According to r2SCAN meta-GGA, Zn₃Ge (Pmmn) (on the lattice of Cu3Ge) has a reflectance at 589 nm of 86.39 %, a refractive index at 589 nm of 2.050, an extinction coefficient at 589 nm of 7.137, a refractive index at 193 nm of 0.320 and an extinction coefficient at 193 nm of 2.317.

At the DFT (PBEsol) level, 1T-PdSe₂ (+2% uniaxial strain along [1-100]) shows a reflectance at 589 nm of 74.52 %, a refractive index at 589 nm of 2.243, an extinction coefficient at 589 nm of 4.970, a refractive index at 193 nm of 1.634 and an extinction coefficient at 193 nm of 1.069.

According to MGGAC, ZrPd5Ag2 (I4/mmm) has a reflectance at 589 nm of 59.30 %, a refractive index at 589 nm of 4.009, an extinction coefficient at 589 nm of 3.782, a refractive index at 193 nm of 0.966 and an extinction coefficient at 193 nm of 1.830.

At the r2SCAN meta-GGA level, Ta₅Mn₄Fe (P4/mmm) (at 16 GPa) shows a reflectance at 589 nm of 56.43 %, a refractive index at 589 nm of 5.121, an extinction coefficient at 589 nm of 3.091, a refractive index at 193 nm of 1.499 and an extinction coefficient at 193 nm of 3.321.

At the SOGGA level, Zr₄AgC₂Bi (P6̄m2) shows a reflectance at 589 nm of 49.83 %, a refractive index at 589 nm of 2.719, an extinction coefficient at 589 nm of 2.801, a refractive index at 193 nm of 1.677 and an extinction coefficient at 193 nm of 2.398.

At the MVS level, ZrSi₂ (Cmcm) (+0.75% uniaxial strain along [100]) shows a reflectance at 589 nm of 51.95 %, a refractive index at 589 nm of 4.074, an extinction coefficient at 589 nm of 2.859, a refractive index at 193 nm of 1.914 and an extinction coefficient at 193 nm of 2.790. When unstrained ZrSi2 (Cmcm) is measured, the refractive index is 3.544.

According to DFT (PBEsol), Pt₅GaAs (P4/mmm) has a reflectance at 589 nm of 64.53 %, a refractive index at 589 nm of 3.747, an extinction coefficient at 589 nm of 4.441 and an extinction coefficient at 193 nm of 1.981.

At the MVS level, face-centered cubic Au (-0.75% biaxial strain in the (111) plane) shows a reflectance at 589 nm of 93.05 %, a refractive index at 589 nm of 0.209, an extinction coefficient at 589 nm of 3.249, a refractive index at 193 nm of 1.356 and an extinction coefficient at 193 nm of 1.203. Experiment gives unstrained Au (Fm-3m) a refractive index of 0.19 (at 650 nm, bulk metal).

According to DFT (PBEsol), Nb (Im-3m) (-1.6% biaxial strain in the (110) plane) has a reflectance at 589 nm of 57.14 %, an extinction coefficient at 589 nm of 3.445, a refractive index at 193 nm of 0.762 and an extinction coefficient at 193 nm of 2.795. Experimentally, unstrained Nb (Im-3m) has a refractive index of 2.92 (at 527.6 nm).

At the r2SCAN meta-GGA level, Ba₄PbSeI₂ (P2/m) (-4.5% biaxial strain in the (001) plane) shows a reflectance at 589 nm of 22.40 %, a refractive index at 589 nm of 2.421, an extinction coefficient at 589 nm of 0.880, a refractive index at 193 nm of 1.867 and an extinction coefficient at 193 nm of 1.444.

At the r2SCAN meta-GGA level, SrPbHf2O6 (Pmma) (Pmma order with 67% unlike pairs) shows a reflectance at 589 nm of 15.03 %, a refractive index at 589 nm of 2.266, an extinction coefficient at 589 nm of 0.000, a refractive index at 193 nm of 2.504 and an extinction coefficient at 193 nm of 1.466.

According to LAK, PtSbS (P2₁3) (at 6 GPa) has a reflectance at 589 nm of 32.65 % and an extinction coefficient at 193 nm of 2.013.